* HfO₂ (amorphous, bare surface), C atom (in C2H5O; bonded to 3 H and C) of reacted EtOH (split into C2H5O (on Hf) and H (on O)), θ = 0.84 nm⁻²: r²SCAN on r²SCAN+rVV10 geometries (remark: one small patch, and a learned potential made the glass; other products may be lower) Bader charge of C (ground state) 0.00 e, Bader charge of C (with the core hole, counting its charge) -1.13 e, adsorbate's gain of Bader electrons with the core hole (which overstates the charge transfer) 0.12
* bare α-Al2O3(0001), C atom (bonded to 2 H and O, and to O of the surface) of intact adsorbed HCHO, coverage 0.73 per nm²: r²SCAN on r²SCAN+rVV10 geometries Bader charge of C (ground state) 0.94 e, Bader charge of C (with the core hole, counting its charge) -0.11 e, adsorbate's gain of Bader electrons with the core hole (which overstates the charge transfer) 0.54